{"compound": "gas-phase transition state leading from IrH(PF3)3 and HCl to the oxidative-addition product IrH2Cl(PF3)3", "system": "singlet reaction channel", "method": "ωB97X-D3(BJ)", "Cl···H separation in the bond undergoing cleavage [Å]": 1.51, "Mayer bond order of the scissile chlorine–hydrogen bond": 0.54, "r(Ir–Cl) for the bond being formed [Å]": 2.55, "Mayer bond order between the bond-forming Ir and Cl atoms": 0.41, "r(Ir–H) for the bond being formed [Å]": 1.77, "Mayer bond order between the bond-forming Ir and H atoms": 0.35}